Computed values

crystal  space group  theory  cell volume per atom [Å³ per atom]
Sn2PbTe3  C2/m  LDA  31